compound  space group  case  functional  remark  ⁹¹Zr isotropic hyperfine coupling constant [MHz]
monoclinic ZrO2  P21/c  vacancy of O next to interstitial H, charge -2, spin 1/2, on the O site with 4 Zr at a mean 2.21 Å, about C1 symmetry, nucleus: Zr with 1 H at 2.07 Å and 6 O at 2.07 to 2.31 Å, 3.27 Å from the atom with the most spin  PBEsol on HSE06 geometries  hardly checked against measurements for such a metal; much of the isotropic part may be the PAW potential's error; the isotropic part is numerically unsure by about 3 MHz; the orbital term is left out, and may be large; the isotropic part lacks core polarization  1.81